1. bare ruthenium(0001), reaction Hf(NEtMe)4 → C12H31HfN4* + H* (by C-H scission; Hf(NEtMe)4 = tetrakis(ethylmethylamido)hafnium) at a full inhibitor layer of butylphosphonic acid (bound by BuPO3H2 → PC4H10O3* + ½ H2; 5.7 per nm²), cell footprint 1.57 nm², gas pressure set to 10 Pa: transition-state theory on r²SCAN+rVV10 (remark: not checked against measurements; a structure isn't fully relaxed; a surface atom is drawn up, over an unknown barrier; from a constrained structure, not a true saddle; its electronic state is in doubt; the inhibitors move aside, over an unknown barrier; the reference layer relaxed to a lower form; with estimated vibrations) log10 A (s⁻¹), reaction from the adsorbed state, 250 °C 9.7, log10 of the surface reaction rate constant relative to the adsorbed state, k in s⁻¹, T = 250 °C -74.7
2. bare tungsten(110), reaction Hf(OtBu)4 → Hf(OtBu)3* + OtBu* (Hf(OtBu)4 = tetrakis(tert-butoxo)hafnium), cell footprint 1.48 nm², gas pressure set to 10 Pa: transition-state theory on r²SCAN+rVV10 (remark: this method missed its lab check on sticking probabilities; crowded by its periodic images; with estimated vibrations) log10 A (s⁻¹), reaction from the adsorbed state, 250 °C 13.3, log10 of the surface reaction rate constant relative to the adsorbed state, k in s⁻¹, T = 250 °C 8.6
3. OH-terminated amorphous SiO2 (4.1 groups/nm²) bearing O-Ru(PhEt)(Et-chd·H)* formed from Ru(PhEt)(Et-chd) and O-H*, reaction Ru(PhEt)(Et-chd·H)* + H2 → RuH(PhEt)(Et-chd·H)* + H* (with that H on an atom that held the fragment), cell footprint 1.45 nm², gas pressure set to 10 Pa: transition-state theory on r²SCAN+rVV10 (remark: not checked against measurements; a lower path may exist; one patch of a glass that a learned potential made; other bonds change too; the precursor's own reaction is doubtful; the saddle may be that of another motion; the slab has a lower form; with estimated vibrations) log10 A (s⁻¹), reaction from the adsorbed state, 250 °C 12.2, log10 of the surface reaction rate constant relative to the adsorbed state, k in s⁻¹, T = 250 °C 4.7
4. amorphous Si3N4, surface groups: 4.3 NH2/nm² + 4.3 NH/nm², reaction Ru(tmm)(CO)3 → Ru(tmm)(CO)2* + CO (Ru(tmm)(CO)3 = tricarbonyl(trimethylenemethane)ruthenium) at a full inhibitor layer of acetic acid (bound by AcOH + NH2* → C2H3O2* + NH3; 4.3 per nm²), cell footprint 1.16 nm², gas pressure set to 10 Pa: transition-state theory on r²SCAN+rVV10 (remark: not checked against measurements; a spectator ligand has slipped on or left its metal; from a constrained structure, not a true saddle; its edge-sharing tetrahedra may be unusually reactive; one patch of a glass that a learned potential made; the constraint may raise the top; the slab has a lower form; the true top may be higher; with estimated vibrations) log10 A (s⁻¹), reaction from the adsorbed state, 250 °C 13.5, log10 of the surface reaction rate constant relative to the adsorbed state, k in s⁻¹, T = 250 °C -8.9
5. amorphous Al2O3 surface with an OH density of 7.2 nm⁻², reaction [C5H7O2]* + Mo(NtBu)2(NMe2)2 → NMe2* + [C5H7O2]Mo(NtBu)2(NMe2) (Mo(NtBu)2(NMe2)2 = bis(tert-butylimido)bis(dimethylamido)molybdenum) at a full inhibitor layer of acetylacetone (enol) (bound by Hacac + OH* → C5H7O2* + H2O; 3.6 per nm²), cell footprint 1.11 nm², gas pressure set to 10 Pa: transition-state theory on r²SCAN+rVV10 (remark: not checked against measurements; a lower path may exist; crowded by its periodic images; from a constrained structure, not a true saddle; one patch of a glass that a learned potential made; the slab has a lower form; with estimated vibrations) log10 A (s⁻¹), reaction from the adsorbed state, 250 °C 10.1, log10 of the surface reaction rate constant relative to the adsorbed state, k in s⁻¹, T = 250 °C -48.5